formula & symmetry & theory & result \\
\hline
ZnCrIrO6 & P42nm & r²SCAN & rms displacement at 298 K (O, c) 0.068 Å; rms displacement at 298 K (O, perpendicular to c) 0.076 Å \\
2H-MoSe$_{2}$ & - & r2SCAN+rVV10 & rms displacement at 298 K (Mo, c) 0.084 Å; rms displacement at 298 K (Mo, perpendicular to c) 0.065 Å; rms displacement at 298 K (Se, c) 0.087 Å; rms displacement at 298 K (Se, perpendicular to c) 0.076 Å \\